DFT results

compound, symmetry, system, theory, mean outward displacement of first-shell atoms from the defect site [angstrom], maximum atomic displacement in the host lattice [angstrom]
monoclinic ordered GaAs0.6Sb0.4, Cm, "neutral vacant As site (site 3 of 3), 30-atom cell", r²SCAN, -0.632, 2.418
rhombohedral FeBi2ScO6, R3, "neutral Fe-on-Bi antisite (site 1 of 2), 30-atom cell", PBE, -0.168, 0.274
TiRu3O8, R-3, "neutral O vacancy (next to 3 Ru), 24-atom cell", PBEsol, 0.058, 0.200
Sc3InAl2N6, P4mm, "neutral Al-on-In antisite, 48-atom cell", PBE, -0.112, 0.142
monoclinic ordered Hg0.4Zn0.6S, Cm, "neutral vacant S site (site 4 of 5), 30-atom cell", r²SCAN, -0.069, 1.506
Pt7Au, Fm-3m, "neutral Pt vacancy (next to 12 Pt), 32-atom cell", PBEsol, -0.062, 0.062
rhombohedral ordered Ge1.5Si1.5N4, R-3m, "neutral Ge-on-Si antisite (6-fold site), 28-atom cell", PBEsol, 0.063, 0.067
HfPtSe4, P-3m1, "neutral Hf vacancy, 24-atom cell", rev-vdW-DF2, -0.013, 0.049
orthorhombic Ti2WHfO8, Cmm2, "neutral vacant Ti site (site 1 of 2), 24-atom cell", PBEsol, 0.157, 0.243
Sn2Si4C5Ge, Pm, "neutral Si vacancy (site 4 of 4), 24-atom cell", PBE, 0.280, 0.390
orthorhombic ordered Sc0.75Al0.25N, Pmmm, "neutral vacant Sc site (site 1 of 2), under +0.75% of biaxial strain in the (100) plane ({110} on the underlying cubic axes), 32-atom cell", PBEsol, 0.084, 0.112
cubic ordered Ta0.5Nb0.5Co2, F-43m, "neutral Co-on-Ta antisite, 24-atom cell", PBEsol, -0.046, 0.205
orthorhombic TiSiO4, Cmmm, "neutral vacant Si site, under -2% of biaxial strain in the (001) plane (on the ordered crystal's own axes), 24-atom cell", PBE, 0.234, 0.477
cubic Cr2MnO4, F-43m, "neutral vacant Mn site (site 2 of 2), 28-atom cell", PBEsol, 0.104, 0.104
rhombohedral WSSe, R3m, "neutral S-on-Se antisite, 36-atom cell", PBE+D3(BJ), -0.010, 0.037
cubic MoSBr, F-43m, "neutral vacant Br site, 24-atom cell", PBE, 0.047, 0.089
monoclinic Nb2Ta2AsP3, Cm, "neutral As-on-P antisite (site 2 of 3), 24-atom cell", r²SCAN, 0.042, 0.046
trigonal GaTlSSe, P3m1, "neutral vacant S site (next to 3 Tl), 32-atom cell", PBE+D3(BJ), -0.151, 1.025
tetragonal AlGa2N3, I-4m2, "neutral vacant N site (next to 4 Ga), 30-atom cell", PBE, -0.074, 0.132
TaNbO5, P21/m, "neutral O vacancy (site 3 of 4), 28-atom cell", PBE, -0.006, 0.426
orthorhombic AuLa4LiO8, Cmmm, "neutral vacant La site (site 2 of 2), 28-atom cell", PBEsol, 0.121, 0.280
kyanite (Al2SiO5), P-1, "neutral Si vacancy (site 1 of 2), 32-atom cell", r²SCAN, 0.147, 0.238
Ga4AlPAs4, Cm, "neutral P-on-As antisite (site 4 of 4), 30-atom cell", PBEsol, -0.066, 0.067
MoSeTe, Cm, "neutral Mo vacancy (next to 1 Se and 5 Te), 24-atom cell", r2SCAN+rVV10, -0.068, 0.389